Computed values

When Al1 Ga1 In4 N6 (Cm) is calculated with HSE06@PBE, the calculated bandgap energy is 1.24 eV.

When a sheet of S1 Ta1 Te1 (biaxial in-plane strain ε = +2%) is calculated with DFT (PBEsol), the near-Fermi-level density of states (DOS, window half-width ≈ 0.2 eV) is 0.764 states/eV per atom, the elastic strain energy is 8.585 meV/atom and the mean normal membrane stress (tension positive) is 1.902 N/m.

We ran DFT (PBE) on Li2Mg3As2Se (P4/mmm) and found that its near-Fermi-level density of states (DOS, window half-width ≈ 0.2 eV) is 0.201 states/eV per atom.

When Al1 As1 In4 P4 (Imm2) is calculated with GFN1-xTB (tight binding) (remark: without LO-TO splitting), the highest optical phonon frequency at Γ is 367 1/cm.

When B4 Ta3 Ti1 (Pm-3m) is calculated with PET-OMat-S (machine-learned potential), the E_form is -0.63 eV/atom.

We ran PBE+D3(BJ) on Cd1 S2 Sn1 (Cm) (lattice parameters set to SnZnS2 values) (remark: without LO-TO splitting) and found that its highest optical phonon frequency at Γ is 325 1/cm.

When Bi2 Co1 Te4 (R-3m) is calculated with rev-vdW-DF2, the magnetic moment per atom is 0.14 Bohr magnetons per atom.

We ran DFT (PBE) on Nb1 Ti1 (Cmmm) and found that its calculated density is 6.644 g/cm³, its average nearest-neighbor distance is 2.836 Å, its lattice parameter a is 3.271 Å, its lattice constant b is 4.633 Å, its c is 4.643 Å and its minimum pair distance r_min around Nb sites is 2.836 Å.

When Ge2 Mn1 (I4/mcm) is calculated with DFT (PBE), the near-Fermi-level density of states (DOS, window half-width ≈ 0.2 eV) is 0.557 states/eV per atom, the DOS spin polarization near E_F is -13.22 % and the largest local magnetic moment (spin contribution) is 1.725 μB.

We ran DFT (LDA) on Co3 Ni4 Sn4 (P3m1) (remark: doubtful: it includes the strain energy of another functional's geometry) and found that its E_form is -0.11 eV/atom.

When BAl3N4 (P3m1) is calculated with hybrid DFT (HSE06), the calculated E_g (direct) is 5.519 eV.

We ran DFT (r2SCAN) on selenium (Pm-3m) and found that its near-Fermi-level density of states (DOS, window half-width ≈ 0.2 eV) is 0.488 states/eV per atom and its Fermi-surface average of v_F is 15.99 10⁵ m/s.

We ran revPBE on Mo1 O12 W3 (R-3) (remark: doubtful: it includes the strain energy of another functional's geometry) and found that its E_form is -1.93 eV/atom.

We ran DFT (PBEsol) on Co1 Nb1 (Pm-3m) and found that its cell volume per atom is 14.1 Å^3/atom.

We ran DFT (PBEsol) on Al1 As1 In1 Sb1 (Pmm2) (uniaxial ε_[001] = +3.6%, ε_⊥ = 0) (remark: without LO-TO splitting) and found that its highest optical phonon frequency at Γ is 315 1/cm.

When Se3 Si1 Zn1 (Cm) (pressure: 1.5 GPa) is calculated with rVV10 (remark: doubtful), the effective mass of electrons is 1.11 m0.

When 1T-titanium diselenide (+2% equibiaxial strain in (0001), other strain components zero) is calculated with DFT (LDA) (remark: without LO-TO splitting), the highest optical phonon frequency at Γ is 290 1/cm.

When Cu3VSe2S2 (Cmm2) is calculated with GLLB-SC, the hole eff. mass (directional harmonic avg.) is 0.608 m0.

When Nb1 O4 W1 (Cmmm) is calculated with revPBE, the E_form is -2.13 eV/atom.

When S4 Sn1 Zr1 (P-4m2) is calculated with DFT (PBEsol), the calculated density is 4.458 g/cm³, the average nearest-neighbor distance is 2.510 Å, the lattice parameter a is 4.348 Å, the c is 6.663 Å and the average of the 2 shortest interatomic distances from the S site is 2.510 Å.

When Ge1 La1 O8 Si1 Ta1 (I-4m2) is calculated with SevenNet-0 (machine-learned potential), the B_0 is 162 GPa.

We ran DFT (PBEsol) on S1 Sn1 Ti1 (P3m1) and found that its near-Fermi-level density of states (DOS, window half-width ≈ 0.2 eV) is 0.554 states/eV per atom and its Fermi-surface average of v_F is 3.956 10⁵ m/s.

When a sheet of Hf1 Se1 Te1 (lattice parameters set to WSeTe values) is calculated with DFT (LDA), the near-Fermi-level density of states (DOS, window half-width ≈ 0.2 eV) is 0.911 states/eV per atom.

When a sheet of S1 Se3 Zr2 (lattice parameters set to Mo2SSe3 values) is calculated with DFT (LDA) (remark: doubtful), the work function is 5.39 eV.